Calculated properties

r²SCAN+rVV10 gives the etch step Cl2(g) → Cl (held as an anion, near the surface but with no covalent bond to it) + Cl (on the site's neighbour Si), with the surface's Si-Si parted, and Si-H formed (the first reaction of Cl2 near the Si-Si chain bond of (*Si)(*SiH)2SiH) on H-covered Si(110) with one adatom bound to each topmost Si (lateral cell size: 1.25 nm²) (remark: not checked against measurements) a ΔE_ads prior to reaction (< 0 when bound) of -0.20 eV.

r²SCAN+rVV10 predicts that the reaction O(g) → O(surface) on C54-type TiSi2(001), clean and reconstructed, after O adsorption at 7.7 nm⁻² (in-plane supercell area: 1.57 nm2) (remark: not checked against measurements; a rebuilt layer, which a real surface needn't reach) has a cumulative average reaction energy up to this coverage, starting from zero of -7.06 eV.